DFT results

Cu<sub>2</sub>O<sub>5</sub>Ru [No. 12], neutral vacancy on the O sublattice (4-fold site), 32-atom host supercell, chemical potentials taken from the elemental phases; HSE06 (remark: doubtful: it includes the strain energy of another functional's geometry); E<sub>f</sub>: 1.54 eV
K3Ag3Sb2 [R-3m], neutral Sb vacancy, 32-atom cell, from the pure elements; PBEsol; E<sub>f</sub>: 2.33 eV